(100)-oriented As2FeKNi surface (I-4m2), 5.7-Å-thick slab by MACE-MPA-0 (machine-learned potential) -> surface energy 0.77 J/m²